DFT results

WO2 [Fm-3m], -1% equibiaxial strain in (001) / MS-B86bl / electronic density of states near the Fermi level (within about 0.2 eV) 1.426 states/eV per atom / mean carrier speed at the Fermi energy 1.916 10⁵ m/s / elastic strain energy 0.073 meV/atom / half-trace of the in-plane stress tensor (compression negative) -0.278 GPa
SrPdH4 [Immm] / DFT-PBEsol / calculated energy band gap 1.22 eV
ordered W0.5Mo0.5Si1.75Ge0.25 [I4mm] / PBEsol+DMFT / largest paramagnetic-state d-shell local moment at long times 0.000 Bohr magnetons / largest instantaneous d-shell moment m_inst 1.670 Bohr magnetons / mass enhancement factor 1.030
TiAuZnGa [Pmmm] / DFT-r2SCAN / E_f -0.38 eV/atom
Sc2Zr2CoNiZn2 [I4mm] / optB86b-vdW (remark: doubtful: it includes the strain energy of another functional's geometry) / ΔE_mix vs. P4mm ScZrCoZn and P4mm ScZrNiZn -5.570 meV/atom
Ta2NbSi [Ama2], -1% biaxial strain in the (010) plane / r²SCAN+rVV10 / electronic density of states near the Fermi level (within about 0.2 eV) 1.040 states/eV per atom / elastic strain energy 3.427 meV/atom / half-trace of the in-plane stress tensor (compression negative) -3.330 GPa
Mg2PN3 [Cmc21] / DFT-PBEsol (remark: without LO-TO splitting) / highest optical phonon frequency at Γ 985 cm^-1
NiAgAl2 [Fm-3m] / DFT-r2SCAN / electron-phonon coupling constant λ 0.300 / mean free path of electrons at 300 K 17.62 nm
ordered GaP0.25As0.25Sb0.5 [Pmm2], +1.5% axial strain in the [010] direction / vdW-DF3-opt2 / elastic strain energy 1.319 meV/atom / applied uniaxial stress (σ > 0 for tension) 1.230 GPa
Y3Au2Ga [P4/mmm] / DFT-r2SCAN / volume per atom 23.0 Å3/atom
GdSc5TeO12 [P1] / DFT-r2SCAN (remark: doubtful) / reciprocal of the direction-averaged inverse hole effective mass 3.688 m_e
RuIr3 [I4/mmm] / DFT-HSE06 / calculated energy band gap 0.00 eV
Pt3Cd [Pm-3m], -1.6% biaxial strain in the (001) plane / DFT (LDA) / lowest Γ-point phonon frequency excluding acoustic modes (imaginary reported as negative) 117.9 cm^-1
V2NbFe [P4/mmm] / DFT-PBEsol / magnetic moment 0.07 μ_B/atom
Ru2CuNi [P4mm], in the unit cell of Ru2PtNi / DFT-PBEsol / ρλ figure of merit for basal-plane transport 5.429 10⁻¹⁶ Ω m² / c-axis resistivity–mean free path product 10.02 10⁻¹⁶ Ω m²
ordered CdBe2S1.5Se1.5 [P3m1] / PET-MAD-S 1.6 (machine-learned potential) (remark: without LO-TO splitting) / highest optical phonon frequency at Γ 646 cm^-1